Computed values

Ca<sub>2</sub>MoO<sub>5</sub> (100) (space group C2, No. 5), film thickness 8.6 Å | MGGAC | VBM depth below vacuum: 5.6 eV
ordered Hf<sub>0.5</sub>Ti<sub>0.5</sub>S<sub>2</sub> (001) (space group P2<sub>1</sub>, No. 4), film thickness 12.2 Å | PBEsol | VBM depth below vacuum: 5.3 eV
Bi<sub>4</sub>Sb<sub>2</sub>Se<sub>4</sub>Te<sub>5</sub> (space group Cm, No. 8), 2D sheet, 2-layer slab | rVV10 (remark: doubtful) | VBM depth below vacuum: 5.3 eV
gadolinia, slab model of the (11-20) surface, thickness ≈ 7 Å, Sc substituted for the outermost Gd | HISS | VBM depth below vacuum: 6.5 eV
RuSeTe (001) (space group P2<sub>1</sub>3, No. 198), film thickness 9.2 Å | PBEsol | VBM depth below vacuum: 4.8 eV
CsCuS (100) (space group Cmcm, No. 63), film thickness 10.5 Å | HSE06 | VBM depth below vacuum: 2.9 eV
ordered In<sub>0.8</sub>Al<sub>0.2</sub>N (100) (space group I-4m2, No. 119), film thickness 5.1 Å | HSE06 (remark: doubtful: the cells may differ in a second way, such as a distortion that only some of them made, so their differences needn't come from the stated change) | VBM depth below vacuum: 5.6 eV
calcium tin oxide, slab model of the (110) surface, roughly 12 angstroms thick, using the ordered phase's crystallographic axes, outermost calcium atoms replaced by barium | HSE06 (remark: doubtful: the cells may differ in a second way, such as a distortion that only some of them made, so their differences needn't come from the stated change) | VBM depth below vacuum: 5.4 eV